DFT results

Q: What does r2SCAN on r2SCAN+rVV10 geometries give for an interstitial O at the 180° domain wall on (010) in polar orthorhombic (Pca21) HfO2 (with the tetragonal pattern kept and the polar layers in register, charge -2, defect at (0, 0, 0.5) of the non-polar parent's cell, one defect per 53 Å² of wall) (remark: not checked against measurements; the defect partly reverses its neighbours; the defect changes its form as the wall passes; uncorrected for its images' field, which can attract the wall)?
A: The size of its energy difference between the two domains is 0.001 eV.